| Compound | System | Method | Remark | log10(R_Ru(0001)/R_Si3N4) for uptake at 150 °C | log10(R_Ru(0001)/R_Si3N4) for uptake at 250 °C | log10(R_Ru(0001)/R_Si3N4) for uptake at 350 °C |
|---|---|---|---|---|---|---|
| bare Ru(0001) versus amorphous Si3N4 with 4.3 NH2 and 4.3 NH per nm² | initial uptake of bis(ethylcyclopentadienyl)ruthenium after the inhibitor bis(dimethylamino)dimethylsilane (100 Pa; a full layer wherever it stays), precursor supplied at 10 Pa | transition-state theory on r2SCAN+rVV10 (no better than guessing on published processes) | this method missed its lab check on sticking probabilities; first steps on ideal surfaces, not a film's selectivity; one patch of a glass that a learned potential made; the slab has a lower form; this approach missed its lab check on selectivity; uptake on Ru(0001) is rough; uptake on Si3N4 is rough | 19.3 | 15.6 | 13.1 |